First-principles data

compound & space group & theory & result \\
\hline
Zr$_6$NbPd$_5$ & #71 & r2SCAN & first-neighbor distance r(Zr–Pd) 2.82 Å; first-neighbor distance r(Zr–Nb) 2.88 Å \\
CaZnBr4 & Cmcm & r2SCAN+rVV10 & first-neighbor distance r(Zn–Br) 2.35 Å; first-neighbor distance r(Ca–Br) 2.85 Å \\
MnPdAuIn & #216 & r2SCAN & first-neighbor distance r(Mn–Au) 2.81 Å; first-neighbor distance r(Mn–Pd) 2.81 Å; first-neighbor distance r(Pd–In) 2.81 Å \\
RbCeSn2Br8 & P-1 & r2SCAN+U & first-neighbor distance r(Sn–Br) 2.67 Å; first-neighbor distance r(Ce–Br) 2.90 Å; first-neighbor distance r(Rb–Br) 3.36 Å \\
SrAlTcO$_5$ & #15 & r2SCAN & first-neighbor distance r(Al–O) 1.76 Å; first-neighbor distance r(Tc–O) 1.87 Å; first-neighbor distance r(Sr–O) 2.53 Å \\
Ba2YAg3Bi4 & P-4m2 & r2SCAN+rVV10 & first-neighbor distance r(Ag–Bi) 2.84 Å; first-neighbor distance r(Y–Bi) 3.06 Å; first-neighbor distance r(Ba–Bi) 3.71 Å \\
Rb$_2$Ag$_2$ThS$_4$ & #12 & r2SCAN+rVV10 & first-neighbor distance r(Ag–S) 2.55 Å; first-neighbor distance r(Th–S) 2.80 Å; first-neighbor distance r(Rb–S) 3.36 Å \\
Fe17Ni12 & I-43m & r2SCAN & Ni–Ni nearest-neighbor distance 2.31 Å; first-neighbor distance r(Fe–Ni) 2.34 Å; Fe–Fe nearest-neighbor distance 2.49 Å \\
Cs2CePm2Se6 & C2/m & r2SCAN+rVV10 & first-neighbor distance r(Ce–Se) 2.86 Å; first-neighbor distance r(Pm–Se) 2.94 Å; first-neighbor distance r(Cs–Se) 3.61 Å \\
Pd2SnGe & Pmn21 & r2SCAN & first-neighbor distance r(Pd–Ge) 2.51 Å; first-neighbor distance r(Pd–Sn) 2.67 Å \\
SrCrN$_2$ & #64 & r2SCAN & first-neighbor distance r(Cr–N) 1.78 Å; first-neighbor distance r(Sr–N) 2.55 Å \\
YPdCuSn2 & I-4m2 & r2SCAN & first-neighbor distance r(Cu–Sn) 2.60 Å; first-neighbor distance r(Pd–Sn) 2.60 Å; first-neighbor distance r(Y–Sn) 3.37 Å \\
C6H9BBr3P & P21/c & r2SCAN+rVV10 & first-neighbor distance r(C–H) 1.08 Å; first-neighbor distance r(C–P) 1.79 Å; first-neighbor distance r(B–P) 1.95 Å; first-neighbor distance r(B–Br) 2.01 Å \\
HfTi2Se6 & P-31m & r2SCAN+rVV10 & first-neighbor distance r(Ti–Se) 2.57 Å; first-neighbor distance r(Hf–Se) 2.64 Å \\
Ca$_5$SiO$_4$(AsO$_4$)$_2$ & #19 & r2SCAN & first-neighbor distance r(Si–O) 1.63 Å; first-neighbor distance r(As–O) 1.68 Å; first-neighbor distance r(Ca–O) 2.25 Å \\
Tl3Cr2PuS6 & C2/m & r2SCAN & first-neighbor distance r(Cr–S) 2.44 Å; first-neighbor distance r(Pu–S) 2.72 Å; first-neighbor distance r(Tl–S) 3.10 Å \\
C$_{15}$H$_{13}$BrCl$_2$N$_2$O$_3$ & #2 & r2SCAN+rVV10 & first-neighbor distance r(H–N) 1.02 Å; first-neighbor distance r(H–O) 1.05 Å; first-neighbor distance r(C–H) 1.08 Å; first-neighbor distance r(C–O) 1.22 Å; first-neighbor distance r(C–N) 1.34 Å; C–C nearest-neighbor distance 1.38 Å \\
Li5Cu4P6 & Immm & r2SCAN & P–P nearest-neighbor distance 2.16 Å; first-neighbor distance r(Cu–P) 2.30 Å; first-neighbor distance r(Li–P) 2.58 Å \\
AgTaS2 & P63/mmc & r2SCAN & first-neighbor distance r(Ag–S) 2.40 Å; first-neighbor distance r(Ta–S) 2.47 Å \\
Fe$_6$AlB$_2$ & #71 & r2SCAN & B–B nearest-neighbor distance 1.73 Å; first-neighbor distance r(Fe–B) 2.11 Å; first-neighbor distance r(Fe–Al) 2.42 Å \\
YZn$_3$As$_3$ & #40 & r2SCAN & first-neighbor distance r(Zn–As) 2.36 Å; first-neighbor distance r(Y–As) 2.92 Å \\
NbFe$_3$ & #194 & r2SCAN & Fe–Fe nearest-neighbor distance 2.40 Å; first-neighbor distance r(Nb–Fe) 2.77 Å \\
C$_5$H$_5$N$_5$ & #14 & r2SCAN+rVV10 & first-neighbor distance r(C–H) 1.08 Å; first-neighbor distance r(C–N) 1.31 Å \\
LaRh$_2$Ge$_2$ & #139 & r2SCAN & first-neighbor distance r(Rh–Ge) 2.46 Å; first-neighbor distance r(La–Ge) 3.26 Å \\